Computed values

* Sr2PdAgN (P4/mmm): PET-OMAD-S (machine-learned potential) lowest Γ-point phonon frequency excluding acoustic modes (imaginary reported as negative) 53.52 cm^-1